Simulation summary

With a calculation of effective masses (r²SCAN on HSE06's structure, without spin-orbit coupling), we obtain for monoclinic YInSb2O8 [P2/c] an effective hole mass mh* along the direction of smallest mass of 4.14 m_0, a mh* along the heaviest direction of 6.76 m_0, a splitting between the top two valence bands at the VBM of 0.04 eV, a smallest vertical gap to the next band up among states near the conduction band edge of 1.80 eV, a minimum splitting between the top two valence bands near the VBM of 0.00 eV and an energy of the lowest opposite-spin conduction state above the conduction band minimum of 0.00 eV.
Calculations on Na3AuS2 [R-3c] with HSE06 hybrid DFT yield a calculated E_gap of 3.51 eV.
Calculations on CaEuSnCl6 [P312] with r²SCAN+rVV10 (remark: the magnetic order is undecided) yield a magnetization M of 0.78 μB per atom.
With HSE06 hybrid DFT, we obtain for orthorhombic Cs2CdTiSe4 [Fddd] a calculated lowest direct bandgap of 3.10 eV.
Calculations on RbGeCl3 [R3c] with r2SCAN meta-GGA yield an optical dielectric constant of 3.32.
Calculations on orthorhombic SbAsO4 [Pnma] with HSE06 hybrid DFT yield a total (electronic + ionic) dielectric constant of 14.2.
With r2SCAN meta-GGA, we obtain for K2Ce(BO3)2 [R-3m] a ΔHf of -2.78 eV atom⁻¹.
With rev-vdW-DF2, we obtain for trigonal Ta2MoS6 [P3m1] a magnetization M of 0.00 μB per atom.
With r²SCAN+D4, we obtain for monoclinic Hg2MoO4 (mercurous molybdate) [P2/c] a magnetization M of 0.00 μB per atom.
Calculations on tetragonal ThCoBeGa2 [I4mm] with r2SCAN meta-GGA yield a magnetization M of 0.00 μB per atom.
With HSE06 hybrid DFT, we obtain for orthorhombic OsSbAs [Pmn2_1] a calculated lowest direct bandgap of 1.53 eV.
With r2SCAN meta-GGA, we obtain for cubic Cs2PdF6 [Fm-3m] a D_calc of 4.42 g/cm3, a decomposition energy (negative if stable) of -70 meV per atom and an E_coh of 3.55 eV atom⁻¹.
Calculations on monoclinic ZrPo3Cl6 [P2] with r²SCAN with spin-orbit coupling yield a VB-edge spin splitting Δv from r2SCAN of 359 meV, a r2SCAN-calculated Rashba SOC parameter α of the VB edge of 2.02 eV Å, a proportion of spin along one axis at the top of the valence band (r2SCAN meta-GGA) of 99 %, an overall weight of one spin axis in the VB-edge spin texture with the r2SCAN meta-GGA of 98 % and a spin splitting at the bottom of the conduction band with the r2SCAN meta-GGA of 187 meV.
With r2SCAN meta-GGA, we obtain for monoclinic FeCr2Se4 [C2/m] a D_calc of 5.81 g/cm3, a decomposition energy (negative if stable) of 23 meV per atom and an E_coh of 3.80 eV atom⁻¹. Experiment gives it a density of 5.71 g/cm³ (monoclinic, NiAs-related, X-ray).
With HSE06 hybrid DFT, we obtain for tetragonal CoF2 (cobalt(II) fluoride) [P4_2/mnm] a ΔHf of -2.52 eV atom⁻¹. Experimentally, CoF2 (P42/mnm) has a formation enthalpy of -661.1 kJ/mol (298 K).
Calculations on orthorhombic LaAgNb4O12 [Pmc2_1] with HSE06 hybrid DFT yield a calculated E_gap of 1.85 eV.